DFT results

Formula & Symmetry & Method & Calculated bandgap energy [eV] \\
\hline
B35C2N35 & Pmm2 & HSE06+D3 & 2.13 \\